DFT results

Within HSE06, orthorhombic Na₂SiS₃ (space group Cmc2₁) is found to have a theoretical bandgap energy of 4.2 eV.
Within HSE12, tetragonal Al₅NiTaTi (space group P4/mmm) is found to have a net magnetic moment μ of 0.4 Bohr magnetons per atom.